Calculated properties

Crystal & System & Method & Maximum restoring force F_max on Br [eV/Å] & Displacement of Br along the outward surface normal at the maximum restoring force [angstrom] & Polar angle of the outgoing velocity as the Br comes free [degrees] & Surface-parallel component of the Br kinetic energy at escape [eV] & Slab kinetic energy at the moment of Br escape [eV] & Maximum atomic displacement in the slab as the Br atom clears the surface [angstrom] \\
\hline
initially bare Si(100), with buckled dimers (p(2×2)), then modified (added HBr: 0.8 per nm²) & recoil ejection of Br from the surface, kick along the outward normal to the Br atom, which has 1 Br-Si bond to the surface and is outermost, 1.18 nm² cell at 0 K, one trajectory after a recoil of 4.988 eV & r2SCAN molecular dynamics & 2.24 & 0.75 & 19 & 0.08 & 0.23 & 0.49 \\